Computed values

Σ31 (51-60) twin boundary in WC-type TaN | DFT (r2SCAN) (remark: not checked against measurements) | ideal brittle fracture energy of the perfect lattice on the GB planes: 6.42 J/m^2